First-principles data

dissociation of adsorbed SiHOC(CH3)(CHC(CH3)(O)) into acac* and SiH* on Rh(111), acac: acetylacetonate; optB88-vdW//rev-vdW-DF2 (remark: the same calculation in rev-vdW-DF2 missed its lab check; the saddle has no imaginary mode on a rigid slab); activation barrier relative to the adsorbed reactant 0.75 eV
reaction Mo(CH2CHCH2)Cp(CO)2* → Mo(CH2CHCH2)Cp(CO)* + CO* on Mo(110) precovered with 4.6 O per nm², A = 1.75 nm²; r2SCAN+rVV10//rev-vdW-DF2 (remark: the same calculation in rev-vdW-DF2 missed its lab check on clean surfaces' barriers); activation barrier relative to the adsorbed reactant 0.33 eV; saddle-point energy with respect to the gaseous reactant -4.95 eV; transition-state destabilisation relative to the clean surface, both energies referenced to the gas (positive = less stable) 0.38 eV
Al(CH3)2ClF(ads) → Al(CH3)2F(ads) + Cl(ads) on Al-terminated RuAl(100); rev-vdW-DF2 (remark: this method missed its lab check); activation barrier relative to the adsorbed reactant 0.09 eV
the reaction Ru(tmm)(CO)3* → Ru(CH2C(CH)CH2)(CO)3* + H* on Ru(10-11), tmm: trimethylenemethane; rev-vdW-DF2 (remark: this method missed its lab check); activation barrier relative to the adsorbed reactant 0.55 eV; saddle-point energy with respect to the gaseous reactant -3.75 eV
the reaction SiBr3Cl* → SiBr3* + Cl* on Si-terminated C54-TiSi2(111); RPBE//rev-vdW-DF2 (remark: the reactant is unbound in this method, so this means little); activation barrier relative to the adsorbed reactant 0.81 eV
the reaction SiBr2N(CH3)2* → N(CH3)2* + SiBr2* on Si-terminated TaSi2(10-12); rev-vdW-DF2 (remark: this method missed its lab check); activation barrier relative to the adsorbed reactant 0.75 eV
the reaction CH3C* → CH2C* + H* on N/Ti-terminated TiN(100); RPBE//rev-vdW-DF2 (remark: the saddle has no imaginary mode on a rigid slab); activation barrier relative to the adsorbed reactant 1.07 eV
CH2OH(ads) → CH2(ads) + OH(ads) on Al-terminated theta-CuAl2(001); RPBE//rev-vdW-DF2; activation barrier relative to the adsorbed reactant 0.53 eV
AlH3(N(CH3)3)* decomposition to AlH3* and N(CH3)3* over Cu(111); RPBE//rev-vdW-DF2 (remark: it probably has a faster way to split); activation barrier relative to the adsorbed reactant 0.62 eV; saddle-point energy with respect to the gaseous reactant 0.08 eV
reaction AlBr* → Al* + Br* on Al-terminated γ-TiAl(110); RPBE//rev-vdW-DF2; activation barrier relative to the adsorbed reactant 0.98 eV; saddle-point energy with respect to the gaseous reactant -1.07 eV
the reaction CH3NH* → CH3* + NH* on Si-terminated TiSi(210) (axes b < c < a); rev-vdW-DF2 (remark: this method missed its lab check); activation barrier relative to the adsorbed reactant 1.34 eV
SiHF2(ads) → SiF2(ads) + H(ads) on Si-terminated Mo3Si(110); RPBE//rev-vdW-DF2; activation barrier relative to the adsorbed reactant 0.42 eV